When MgAs2 in I4122 is calculated with r2SCAN, the mass density is 3.98 g cm⁻³, the ΔE vs. competing phases is 46 meV atom⁻¹ and the atomization energy per atom is 2.91 eV atom⁻¹.